Simulation summary

At the PBEsol level, Ba₄Zn₃Bi₃ intermetallic (Cm) (remark: doubtful: the cell and its end members may not have kept one structure) shows an energy of mixing from Ba2Zn3 and Ba2Bi3 in the Immm structure of 9.951 meV/atom.
According to HSE06, Ba₄Zn₅Bi intermetallic (C2/m) (remark: doubtful: the cell and its end members may not have kept one structure) has an energy of mixing from Ba2Zn3 and Ba2Bi3 in the Immm structure of 9.532 meV/atom.